Q: What does HSE06 hybrid DFT give for C_O near the a-HfO₂/a-In₂O₃ interface (within non-crystalline In₂O₃, 6.4 Å from interface no. 1) (remark: one site in one model; shallow levels aren't counted; includes a wider rearrangement of the stack; a lower state of another sort isn't counted)?
A: The Fermi-level-independent charge state in the band gap of amorphous In₂O₃ is 6 e.